Computed values

- Al2Ga3ScN6 [P3m1]: PET-MAD-S 1.6 (machine-learned potential) lowest optical phonon frequency at Γ (imaginary shown as negative) 68.17 1/cm
- Ge5C3 [P-43m], -1% uniaxial strain along [001]: DFT-PBE lowest optical phonon frequency at Γ (imaginary shown as negative) 135.5 1/cm
- ZrTaSi4 [F222]: PET-OMat-S (machine-learned potential) lowest optical phonon frequency at Γ (imaginary shown as negative) 147.7 1/cm
- Al3Co [Pm-3m], -1.2% uniaxial strain along [111]: DFT-PBEsol lowest optical phonon frequency at Γ (imaginary shown as negative) 145.8 1/cm
- CuRuMo2 [P4mm]: DFT-PBEsol lowest optical phonon frequency at Γ (imaginary shown as negative) 90.93 1/cm
- PdCoFe2 [R-3m]: PET-OMat-S (machine-learned potential) lowest optical phonon frequency at Γ (imaginary shown as negative) 66.86 1/cm
- rutile germania, +1% biaxial strain in the (001) plane, other dimensions held: PBE+D3(BJ)-ATM lowest optical phonon frequency at Γ (imaginary shown as negative) 152.7 1/cm
- Al2CS [R3m], -1% uniaxial strain along [1-100]: PET-OMAD-S (machine-learned potential) lowest optical phonon frequency at Γ (imaginary shown as negative) 135.1 1/cm
- MgZnSi4O10 [Amm2]: DFT (r2SCAN) lowest optical phonon frequency at Γ (imaginary shown as negative) 125.0 1/cm
- ZrHfSi2S8 [I-4m2]: DFT-PBEsol lowest optical phonon frequency at Γ (imaginary shown as negative) -55.53 1/cm
- RuTiLa2O6 [P4/mmm]: SevenNet-l3i5 (machine-learned potential) lowest optical phonon frequency at Γ (imaginary shown as negative) -203.4 1/cm
- Hf3TiC4 [Pmmm]: PET-OMAD-S (machine-learned potential) lowest optical phonon frequency at Γ (imaginary shown as negative) 132.0 1/cm
- GaMo6As [Pm-3]: PET-OMAD-S (machine-learned potential) lowest optical phonon frequency at Γ (imaginary shown as negative) 133.6 1/cm
- Zr2PbCaO6 [P4/mmm]: DFT-PBE lowest optical phonon frequency at Γ (imaginary shown as negative) -152.8 1/cm
- beta-gallium(II) sulfide, +0.75% uniaxial strain along [1-100]: PBE+D3(BJ) lowest optical phonon frequency at Γ (imaginary shown as negative) 20.67 1/cm, direction-averaged optical dielectric constant 6.505, directionally averaged long-wavelength refractive index 2.550 [experiment: unstrained GaS (P63/mmc): refractive index 2.715 (at 633 nm); unstrained GaS (hexagonal, P63/mmc): electronic permittivity 6.7 (in the basal plane)]
- AlGa2As3 [Imm2], +1% uniaxial strain along [010]: DFT-PBEsol lowest optical phonon frequency at Γ (imaginary shown as negative) 74.51 1/cm
- ordered Si0.5Ge0.5 [P-6m2], -1.5% biaxial strain in the (10-10) plane, other dimensions held: DFT (r2SCAN) lowest optical phonon frequency at Γ (imaginary shown as negative) 71.18 1/cm
- Ti3SrBa2O9 [Pmm2], +2% uniaxial strain along [010], other dimensions held: DFT-PBE lowest optical phonon frequency at Γ (imaginary shown as negative) -208.0 1/cm
- HgPbS2 [I4/mcm]: DFT-PBE lowest optical phonon frequency at Γ (imaginary shown as negative) -56.03 1/cm
- WTa [Cmmm], -3.6% biaxial strain in the (100) plane, other dimensions held: DFT-PBEsol lowest optical phonon frequency at Γ (imaginary shown as negative) 154.8 1/cm
- YPdC2 [Amm2]: PET-OMat-S (machine-learned potential) lowest optical phonon frequency at Γ (imaginary shown as negative) 147.5 1/cm
- AlBNSb [R3m]: DFT (r2SCAN) lowest optical phonon frequency at Γ (imaginary shown as negative) 89.69 1/cm
- In3PAsSb [Cm]: PET-OMat-S (machine-learned potential) lowest optical phonon frequency at Γ (imaginary shown as negative) 46.52 1/cm
- B1 scandium monosulfide, -1% biaxial strain in the (001) plane: MACE-MPA-0 (machine-learned potential) lowest optical phonon frequency at Γ (imaginary shown as negative) 278.7 1/cm
- AuCu3-type YSn3 [Pm-3m], -2.4% uniaxial strain along [111]: DFT (r2SCAN) lowest optical phonon frequency at Γ (imaginary shown as negative) 63.36 1/cm
- PbMg [P4/mmm]: DFT-PBE lowest optical phonon frequency at Γ (imaginary shown as negative) 135.3 1/cm
- Bi2S3, sheet: PET-OMAD-S+D3(BJ) (machine-learned potential) lowest optical phonon frequency at Γ (imaginary shown as negative) 42.54 1/cm
- Mg2SrN2 [P-3m1], -3.6% biaxial strain in the (0001) plane, other dimensions held: DFT-PBE lowest optical phonon frequency at Γ (imaginary shown as negative) 140.9 1/cm, direction-averaged optical dielectric constant 6.014, directionally averaged long-wavelength refractive index 2.452
- Bi2NiCoCa [I-4m2]: MACE-MPA-0 (machine-learned potential) (remark: doubtful: it relaxed to a cell whose proportions differ from the given one's by over 8%) lowest optical phonon frequency at Γ (imaginary shown as negative) -28.76 1/cm
- ordered Al0.25Ga0.75N [P3m1]: DFT-PBEsol lowest optical phonon frequency at Γ (imaginary shown as negative) 107.2 1/cm
- ZnGeN2 [R3m]: PBE+D3(BJ) lowest optical phonon frequency at Γ (imaginary shown as negative) 119.5 1/cm
- ordered CdSe0.5Te0.5 [P3m1], +3% biaxial strain in the (0001) plane: DFT-PBEsol lowest optical phonon frequency at Γ (imaginary shown as negative) 30.43 1/cm